Within r²SCAN, Sc3Hf2Co2 (space group C2/m) is found to have a bulk modulus of 87 GPa.
Na3V(CO3)(PO4) (space group P21/m) was studied in r²SCAN+U shifted to the HSE06 gap, where its onset of direct absorption at 1 per μm equals 4.27 eV, its calculated onset above band gap equals 1.06 eV, its onset of direct absorption at 10 per μm equals 7.78 eV, its direct absorption at 589 nm equals 0.00 per μm and its efficiency of an ideal solar cell 0.5 μm thick by direct absorption equals 0.2 %.
Al1 La2 O6 V1 (space group P2$_{1}$/c, no. 14) was studied in r²SCAN+U, where its nearest neighbours (Al–O) equals 1.90 Å, its nearest neighbours (V–O) equals 1.98 Å and its nearest neighbours (La–O) equals 2.40 Å.
Within r²SCAN, Ag1 Pd1 Zn1 Zr1 (space group F-43m, no. 216) is found to have a states at the Fermi level per eV per atom of its element (Zr 4d) of 1.70, a states at the Fermi level per eV per atom of its element (Pd 4d) of 0.29, a states at the Fermi level per eV per atom of its element (Ag 4d) of 0.13 and a states at the Fermi level per eV per atom of its element (Zn 3d) of 0.009.